First-principles data

DFT-HSE06 predicts that MgMoN2 [P63/mmc] (+1% uniaxial strain along [11-20], other dimensions held) has a computed Eg of 1.14 eV.
DFT-HSE06 gives Ca2TeF2 [P-3m1] (-1% biaxial strain in the (11-20) plane) an out-of-plane strain normal to (11-20) of 1.047 %.
HSE06+D3(BJ) predicts that C2H5Cl [P21/c] has a computed smallest valence-to-conduction band gap at the same k-point of 7.369 eV.
DFT-r2SCAN gives TiNb₂Si₂ [No. 127] (-1.5% (001) biaxial strain) an out-of-plane strain normal to (001) of 1.086 %.